Computed values

Q: What does optB88-vdW//rev-vdW-DF2 give for CH3O adsorbed on the Mo(111) surface (remark: the same calculation in rev-vdW-DF2 missed its lab check)?
A: The formation energy referenced to gas-phase CH4, H2O and H2 is -0.39 eV.

Task: estimate the r2SCAN result for hydrogen interstitial close to the amorphous ZrO2/amorphous Al2O3 interface (3.3 Å into the amorphous ZrO2 from interface 1, bonded to 1 O at charge +1, bonded to 2 Zr at charge -1, Fermi level at the VBM of amorphous ZrO2, against H2 molecules) (remark: one site in one model; not checked against measurements).
Answer: E^f (q = +1) -2.46 eV, E^f (q = 0) 2.36 eV and E^f (q = -1) 3.64 eV

Task: estimate the RPBE//rev-vdW-DF2 result for Nb(CH3NCH2) adsorbed on the (10-12) facet of NbSi2 with Si as the terminating layer (remark: the same calculation in rev-vdW-DF2 missed its lab check).
Answer: ΔEf [Nb(s), CH4(g), NH3(g), H2(g) reference] 1.94 eV

Q: What does PBEsol give for the Al adatom on fcc Al(110) (in a larger cell of 160 sites, ideal cut) (remark: not checked against measurements; this ideal face wouldn't be stable in equilibrium)?
A: The E_f (relative to bulk) is 0.20 eV.

Q: What does HSE06 give for interstitial F in amorphous In-Zn oxide (In:Zn = 1:3) (at a site where it rests at charge -1 as a fluoride ion, with F bonded to Zn at 2.06 Å, Zn at 2.10 Å, Fermi level at the conduction band minimum, against ½F2) (remark: a learned potential made the glass; not checked against measurements; one site in one model)?
A: The defect formation energy E^f[X^q] for q = -1 is -2.47 eV.

Q: What does DD-PBE0 give for amorphous indium gallium zinc oxide (In:Ga:Zn = 10:1:1 in atomic ratio) with interstitial fluorine (at a site where it rests at charge -1 as a fluoride ion, with F bonded to In at 2.16 Å, In at 2.23 Å, In at 2.34 Å, Fermi level at the conduction band minimum, against ½F2) (remark: a learned potential made the glass; not checked against measurements; one site in one model)?
A: The defect formation energy E^f[X^q] for q = -1 is -3.23 eV.

Task: estimate the rev-vdW-DF2 result for Ti(NH2)I3 on N/Ti-terminated TiN(100) (remark: this method missed its lab check).
Answer: ΔEf [Ti(s), HI(g), NH3(g), H2(g) reference] -7.82 eV

Task: estimate the r²SCAN+rVV10//rev-vdW-DF2 result for Al atom adsorbed on the Ni(111) surface (remark: the same calculation in rev-vdW-DF2 missed its lab check).
Answer: formation energy relative to the Al bulk phase -0.38 eV

Task: estimate the rev-vdW-DF2 result for CH2C(CH)CH2 adsorbed on Ru(0001) precovered with 12.6 O per nm² (1.59 nm² cell) (remark: this method missed its lab check on clean surfaces).
Answer: formation energy relative to CH4(g) and H2(g) 4.61 eV

Task: estimate the HSE06 result for amorphous indium gallium zinc oxide (In:Ga:Zn = 1:1:4 in atomic ratio) with interstitial fluorine (at a site where it rests at charge -1 as a fluoride ion, with F bonded to Zn at 1.96 Å, Zn at 2.03 Å, Fermi level at the conduction band minimum, against ½F2) (remark: a learned potential made the glass; not checked against measurements; one site in one model).
Answer: defect formation energy E^f[X^q] for q = -1 -3.11 eV

Task: estimate the RPBE//rev-vdW-DF2 result for Rh(CO) adsorbed on Rh(111) precovered with 7.9 O per nm² (1.01 nm² cell) (remark: the same calculation in rev-vdW-DF2 missed its lab check on clean surfaces; the layer rearranges into a higher form than its reference, and a lower one may exist; the search may have missed a lower arrangement of the layer).
Answer: ΔEf [Rh(s), CH4(g), H2O(g), H2(g) reference] 3.23 eV and shift in adsorption energy vs. the clean surface (positive if weaker) 0.98 eV

Q: What does rev-vdW-DF2 give for CHCC adsorbed on the (10-12) facet of TaSi2 with Si as the terminating layer (remark: this method missed its lab check; the surface itself rearranges)?
A: The formation energy relative to CH4(g) and H2(g) is 3.59 eV.

Task: estimate the r2SCAN result for the F dopant at the O site of amorphous In-Ga-O with cation ratio In:Ga = 3:1 (at an O site originally bonded to Ga at 1.93 Å, In at 2.14 Å, In at 2.16 Å, In at 2.27 Å, Fermi level at the conduction band minimum, against ½F2 and ½O2) (remark: a learned potential made the glass; not checked against measurements; one site in one model; in a larger cell the conduction band may take its electrons).
Answer: defect formation energy E^f[X^q] for q = -1 1.78 eV

Task: estimate the optB88-vdW//rev-vdW-DF2 result for CoCp(CO) adsorbed on Al/Co-terminated CoAl(110) (remark: the same calculation in rev-vdW-DF2 missed its lab check).
Answer: ΔEf [Co(s), CH4(g), H2O(g), H2(g) reference] 5.62 eV

Q: What does HSE06 (relaxed in HSE06) give for N_O in amorphous In-Ga-Zn-O (In:Ga:Zn = 1:2:1) (at an O site originally bonded to Ga at 1.85 Å, Zn at 1.94 Å, In at 2.27 Å, Fermi level at the conduction band minimum, against ½N2 and ½O2) (remark: a learned potential made the glass; not checked against measurements, and a related check on crystals missed; one site in one model)?
A: The defect formation energy E^f[X^q] for q = +1 is 5.96 eV, the defect formation energy E^f[X^q] for q = 0 is 4.38 eV and the defect formation energy E^f[X^q] for q = -1 is 3.74 eV.

Task: estimate the rev-vdW-DF2 result for the BN(C(CH3)(NCH(CH3)2))(CH(CH3)2)/Cu(111) adsorption system (remark: this method missed its lab check).
Answer: formation energy with BH3(g), NH3(g), CH4(g) and H2(g) as reference species 4.86 eV

Task: estimate the r2SCAN result for amorphous indium gallium zinc oxide (In:Ga:Zn = 3:1:1 in atomic ratio) with interstitial oxygen (at a site where it rests at charge 0 as a peroxide ion, with O bonded to Ga at 1.95 Å, Zn at 2.14 Å, In at 2.30 Å, and O bonded to Zn at 2.09 Å, In at 2.26 Å, In at 2.43 Å, Fermi level at the conduction band minimum, against ½O2) (remark: a learned potential made the glass; not checked against measurements, and a related check on crystals missed; a single hole may be bound too weakly; one site in one model; includes a lasting rearrangement of the glass).
Answer: defect formation energy E^f[X^q] for q = -1 0.48 eV

Task: estimate the r²SCAN+rVV10//rev-vdW-DF2 result for CCC adsorbed on Si-terminated ZrSi2(021) (axes c < a < b) (remark: the same calculation in rev-vdW-DF2 missed its lab check).
Answer: formation energy relative to CH4(g) and H2(g) 5.15 eV

Task: estimate the r2SCAN result for amorphous indium gallium zinc oxide (In:Ga:Zn = 1:3:2 in atomic ratio) with interstitial oxygen (at a site where it rests at charge 0 as a peroxide ion, with O bonded to Ga at 1.87 Å, Zn at 2.05 Å, and O bonded to Zn at 2.07 Å, In at 2.14 Å, Fermi level at the conduction band minimum, against ½O2) (remark: a learned potential made the glass; not checked against measurements, and a related check on crystals missed; one site in one model).
Answer: defect formation energy E^f[X^q] for q = 0 0.90 eV and defect formation energy E^f[X^q] for q = -2 -1.13 eV

Q: What does r2SCAN give for Cl_i in a-Ga-Zn-O (Ga:Zn = 1:5) (at a site where it rests at charge -1 as a chloride ion, with Cl bonded to Zn at 2.36 Å, Zn at 2.60 Å, Zn at 2.82 Å, Fermi level at the conduction band minimum, against ½Cl2) (remark: a learned potential made the glass; not checked against measurements; one site in one model)?
A: The defect formation energy E^f[X^q] for q = -1 is -0.94 eV.

Task: estimate the HSE06 result for H interstitial near the interfaces of HfO2 on SiO2 on Si(110) (2.7 Å into the amorphous SiO2 from interface 3, the second interface of SiO2 with HfO2, bonded to 1 O at charge +1, bonded to 1 Hf at charge -1, Fermi level at the VBM of Si, against H2 molecules) (remark: one site in one model; not checked against measurements).
Answer: E^f (q = 0) 2.28 eV

Q: What does r²SCAN+rVV10//rev-vdW-DF2 give for SiBrCH3 adsorbate on the silicon-terminated (112) face of tetragonal-phase MoSi2 (remark: the same calculation in rev-vdW-DF2 missed its lab check)?
A: The formation energy with CH4(g), SiH4(g), HBr(g) and H2(g) as reference species is -1.48 eV.

Q: What does r²SCAN+rVV10//rev-vdW-DF2 give for BH2 adsorbed on the W(110) surface (remark: the same calculation in rev-vdW-DF2 missed its lab check)?
A: The formation energy relative to BH3(g) and H2(g) is -2.96 eV.

Task: estimate the r2SCAN result for interstitial O in amorphous InGaZnO4 of low density (5.24 g/cm³) (at a site where it rests at charge 0 as a peroxide ion, with O bonded to Ga at 1.93 Å, In at 2.28 Å, and O bonded to Zn at 1.96 Å, In at 2.22 Å, Fermi level at the conduction band minimum, against ½O2) (remark: a learned potential made the glass; not checked against measurements, and a related check on crystals missed; a single hole may be bound too weakly; one site in one model; a lower form of another sort isn't counted).
Answer: defect formation energy E^f[X^q] for q = -1 0.37 eV